We ran r²SCAN on cubic NiPS(210) [P213, No. 198] (terminated by S (out of PS) over Ni, P (out of PS) and PS) and found that its m_loc of the uppermost Ni sites is 0.01 Bohr magnetons. When the (110) surface of Y5Rh4Ir [P4/mmm] (ending in Y5Rh4Ir over Y5Rh4Ir) is calculated with r²SCAN, the scalar surface stress ½ Tr f (positive if tensile) is 2.5 N/m. When the (10-1) surface of C6H6CuN8O4 [P21/c] (ending in OH over N, from the bulk band edges) is calculated with HSE06, the electron affinity is 3.1 eV. We ran HSE06 on the V_O-C_O associate in baddeleyite-type HfO2 (remark: C_O–v_O(+6) may not be converged) and found that its complex binding energy (> 0 is attractive) for C_O^+4 + V_O^+2 ⇌ (C_O-V_O)^+6 is -0.62 eV. We ran r2SCAN+U on triclinic Na4FeO4(001) [P-1, No. 2] (terminated by Na over O, from the bulk band edges) and found that its IP is 3.9 eV. We ran r2SCAN+rVV10 on triclinic Dy2Te5O13 [P-1, No. 2] (remark: 4f levels left out) and found that its calculated monolayer band gap is 3.55 eV and its calculated monolayer direct band gap is 3.58 eV. When S_N in trigonal Sm2O2(CN2) [P-3m1, No. 164] is calculated with r2SCAN with HSE06 band edges (remark: further charges may be stable), the luminescence band width at 300 K for capture of a hole by the defect with charge 0 is 0.90 eV. When rhombohedral CdZnSeS(10-14) [R3m, No. 160] (terminated by Zn over Se, from the bulk band edges) is calculated with r²SCAN, the electron affinity is 5.0 eV. When the (010) surface of NaNd2OsO6 [P21/c] (ending in O over O) is calculated with r²SCAN (remark: 4f levels left out), the occupied surface-state energy referenced to the valence band top is 0.55 eV and the scalar surface stress ½ Tr f (positive if tensile) is -0.3 N/m. We ran r²SCAN on the Ti_Hf-B_Si associate in hafnon (HfSiO4) (remark: the host may rearrange around B_Si–Ti_Hf(+1)) and found that its complex binding energy (> 0 is attractive) for B_Si^+1 + Ti_Hf^0 ⇌ (B_Si-Ti_Hf)^+1 is 0.17 eV. When a single Gd ↔ Y site swap in orthorhombic GdY7O12 [I212121, No. 24] (charge: 0) is calculated with r²SCAN, the energy cost of swapping two nearby atoms is 0.00 eV. When trigonal ScTiSbO6(11-20) [P-31c, No. 163] (terminated by 2 O over O, from the bulk band edges) is calculated with HSE06, the IP is 8.5 eV. When W on Nb's site in LuNbO4 [P2/c] is calculated with DD-RSH-CAM (remark: further charges may be stable), the (+1/0) level relative to the valence band maximum is 4.03 eV and the (+1/0) level's depth below the conduction band minimum is 1.99 eV. When neutral V_Si in tetragonal Fe6AlSi [P4/mmm, No. 123] (μ_Si at the Si-rich limit) is calculated with r²SCAN, the formation enthalpy is 2.7 eV. When monoclinic Sr2ZnBiN(10-1) [P21/m, No. 11] (terminated by Bi over Sr) is calculated with r2SCAN+rVV10, the workfunction is 3.2 eV. We ran r2SCAN with HSE06 band edges on Ni_In in monoclinic AgInW2O8 [P2/c, No. 13] and found that its number of singly occupied orbitals in the -1 charge state is 2. We ran r2SCAN+rVV10 on a neutral Te vacancy in MgCd3Te4 [I-42m] (Te-rich) and found that its formation enthalpy is 3.0 eV. We ran r2SCAN with HSE06 band edges on P_N in w-BN [P63mc, No. 186] and found that its number of singly occupied orbitals in the +1 charge state is 1 and its number of singly occupied orbitals in the 0 charge state is 0.00. When a random alloy of Co21Ga0.5Ti1.5B6 [Fm-3m] is calculated with r²SCAN, the V/N is 10 A^3/atom. We ran r²SCAN on cubic Ba2BiScO6(110) [Fm-3m, No. 225] (terminated by half a plane of O over Ba2BiScO2, from the bulk band edges) and found that its IP is 6.6 eV. We ran r²SCAN on neutral V_N in orthorhombic Ti3SiN [Cmcm, No. 63] (μ_N at the N-rich limit) and found that its unrelaxed formation energy E_f is 4.95 eV and its change in net magnetisation is 0.0 Bohr magnetons. When tetragonal CaPtAs(001) [I41md, No. 109] (terminated by Pt over As, Ca and Pt) is calculated with r²SCAN, the workfunction is 5.0 eV. We ran r2SCAN+rVV10 on the (10-2) surface of CaN2F2 [C2/m] (ending in NF over Ca) and found that its Δz of surface F (positive away from the slab center) is -0.08 angstrom and its Δz of surface N (positive away from the slab center) is 1.50 angstrom. We ran HSE06 on monoclinic CuSiF6·4H2O(001) [P21/c, No. 14] (terminated by FH2 over FO, from the bulk band edges) and found that its electron affinity is 3.2 eV.